DFT results

Sc2Ti2SiGe (Imma) was studied in MS-PBEl (remark: doubtful: it includes the strain energy of another functional's geometry), where its ΔH_mix relative to ScTiSi (P4/nmm) and ScTiGe (P4/nmm) equals 0.108 meV per atom.